Computed values

Cs2TiBr4Cl2 (space group I4/mmm) was studied in r²SCAN+rVV10 (remark: doubtful), where its electron band mass equals 1.94 m0.
AgCuCo2O4 (space group P-6m2) was studied in optB88-vdW, where its electron band mass equals 0.57 m0.
Bi2Sb2SSeTe4 (space group Cm) was studied in rVV10 (remark: doubtful: the gap is so narrow that the bands may be inverted), where its electron band mass equals 0.15 m0.
RbLiCl2 (space group P4/nmm) was studied in DFT-PBEsol, where its electron band mass equals 0.42 m0.
Within DFT-PBEsol, Ca2InIO6 (space group R3) is found to have an electron band mass of 0.96 m0.
Within r²SCAN+D3(BJ)-ATM, Na3TaS4 (space group I-42m) is found to have an electron band mass of 1.12 m0.
NaLiGeF6 (space group P312) was studied in AK13, where its electron band mass equals 1.78 m0.
Within DFT-PBEsol, MgCd3SeS3 (space group Amm2) is found to have an electron band mass of 0.13 m0.
Within v2-sregTM, Be2LiGaSe4 (space group I-42m) is found to have an electron band mass of 0.43 m0.
Within DFT-r2SCAN, BeMg3Te4 (space group I-42m) is found to have an electron band mass of 0.39 m0.
Cs4Si2As3P (space group Cm) was studied in DFT-PBEsol, where its electron band mass equals 0.56 m0.
Zr2N2O (space group I4/mmm) was studied in vdW-DF3-opt1 (remark: doubtful), where its electron band mass equals 0.34 m0.
Ga4CO4 (space group I-4) was studied in TASK, where its electron band mass equals 0.29 m0.
Within r²SCAN+rVV10, Li2ReBr6 (space group R-3) (remark: not the ground state; doubtful) is found to have an electron band mass of 1.89 m0.
Within mBEEF, Cd2Zr3O8 (space group C2/m) is found to have an electron band mass of 0.52 m0.
Ga4AlN5 (space group I-4) was studied in mBJ, where its electron band mass equals 0.26 m0.
SrPb4Se2S3 (space group Immm) was studied in DFT (LDA) (remark: doubtful), where its electron band mass equals 0.20 m0.
SnHf2S2Se4 (space group C2) was studied in HSE06+D3(BJ), where its electron band mass equals 0.38 m0.
Within DFT-HSE06, ZnCd4SSeTe3 (space group Cm) is found to have an electron band mass of 0.11 m0.
CsRbH2S2 (space group Pm) was studied in EV93, where its electron band mass equals 0.47 m0.
Within DFT-r2SCAN, Zn2GeSiSb2As2 (space group C2) (remark: doubtful: the gap is so narrow that the bands may be inverted) is found to have an electron band mass of 0.14 m0.
Within HISS+SOC, BaW2Se6 (space group C2/m) (remark: doubtful) is found to have an electron band mass of 0.56 m0.
Within DFT-PBEsol, RaPdO3 (space group P63mc) is found to have an electron band mass of 1.23 m0.
CaMg2NSb (space group P4/mmm) was studied in MS2 (remark: doubtful: the gap is so narrow that the bands may be inverted), where its electron band mass equals 0.06 m0.
Within OFR2, gallium antimonate (space group P2/c) is found to have an electron band mass of 0.20 m0.
Within GAM, ScCoH6 (space group R-3m) (remark: doubtful: the gap is so narrow that the bands may be inverted) is found to have an electron band mass of 0.84 m0.
Within DFT-HSE06, Al5P3As2 (space group Cm) (remark: doubtful) is found to have an electron band mass of 0.31 m0.
CsYSe2 (space group P-3m1) was studied in WC, where its electron band mass equals 0.50 m0.
ScBi2SbSe2Te4 (space group Pm) was studied in r²SCAN+D3(BJ), where its electron band mass equals 0.28 m0.
AlInWO6 (space group P312) was studied in LAK, where its electron band mass equals 1.17 m0.
AlIn3P2Sb2 (space group Cm) was studied in DFT-r2SCAN, where its electron band mass equals 0.07 m0.
Within DFT (LDA), Ir4S3OCl4 (space group P3m1) (remark: doubtful) is found to have an electron band mass of 0.99 m0.